Simulation summary

## hexagonal TaMoSe$_4$ in P$\bar{6}$m2, neutral molybdenum vacancy, 24-atom supercell, referenced to the pure elements
rev-vdW-DF2 results
formation energy: 5.01 eV

## monoclinic Pd$_2$Ni$_2$GeSi$_3$ in Pm, neutral silicon vacancy (site 3 of 3), 32-atom supercell, referenced to the pure elements
vdW-DF-cx results
remark: doubtful: it includes the strain energy of another functional's geometry
formation energy: 1.56 eV

## Al2TaNbN4O2 in P1, neutral O vacancy (next to 1 Al and 1 Ta), 30-atom cell, from the pure elements
MACE-MPA-0 (machine-learned potential) results
formation energy: 6.26 eV

## AlB2-type magnesium diboride, neutral boron vacancy, 24-atom cell, B-rich growth conditions
MACE-MPA-0 (machine-learned potential) results
formation energy: 2.06 eV

## Mo2S3Se in P3m1, neutral Mo interstitial, 24-atom cell, from the pure elements
r2SCAN results
remark: doubtful: it includes the strain energy of another functional's geometry
formation energy: 2.89 eV

## tetragonal sodium iron arsenide (NaFeAs) in P4/nmm, neutral iron vacancy, 24-atom supercell, referenced to the pure elements
LDA results
formation energy: 0.73 eV

## monoclinic Ta$_3$GeSi$_5$ in C2, neutral tantalum vacancy (10-fold site), 27-atom supercell, referenced to the pure elements
PET-OMat-S (machine-learned potential) results
formation energy: 3.25 eV

## monoclinic Li$_4$Nb$_3$Mn$_3$Te$_2$O$_{16}$ in Cm, neutral lithium vacancy (site 1 of 4), 28-atom supercell, referenced to the pure elements
r2SCAN+rVV10 results
remark: not the ground state; doubtful: it includes the strain energy of another functional's geometry
formation energy: 2.39 eV

## cubic ordered Ge$_{0.125}$Si$_{0.875}$ in P$\bar{4}$3m, neutral copper interstitial defect, 32-atom cell, Si-rich growth conditions
PBE results
remark: doubtful: it includes the strain energy of another functional's geometry
formation energy: 1.63 eV

## hexagonal MoFe$_3$ in P6$_3$/mmc, neutral molybdenum-on-iron antisite, 24-atom cell, Mo-rich growth conditions
PBEsol results
formation energy: 0.98 eV

## Cu2InGaO4 in Pmma, neutral In vacancy, 32-atom cell, from the pure elements
LDA results
remark: doubtful: it includes the strain energy of another functional's geometry
formation energy: 5.94 eV

## TiSe in Pnma, neutral Se vacancy, 32-atom cell, Se-rich
PET-OMAD-S (machine-learned potential) results
formation energy: 4.15 eV

## trigonal SnPtS$_2$Se$_2$ in P3m1, neutral interstitial tin, 24-atom supercell, referenced to the pure elements
optB88-vdW results
remark: doubtful: it includes the strain energy of another functional's geometry
formation energy: 0.97 eV

## ScInN2 in P2/m, neutral Sc vacancy (site 2 of 2), 24-atom cell, from the pure elements
SevenNet-l3i5 (machine-learned potential) results
formation energy: 7.14 eV

## tetragonal KNaLi$_2$Se$_2$ in P4mm, neutral potassium-on-sodium antisite, 24-atom supercell, referenced to the pure elements
PBE results
formation energy: -0.20 eV

## trigonal CdZn$_5$S$_6$ in P3m1, neutral zinc vacancy (site 1 of 5), 36-atom supercell, referenced to the pure elements
LDA results
remark: doubtful: it includes the strain energy of another functional's geometry
formation energy: 4.22 eV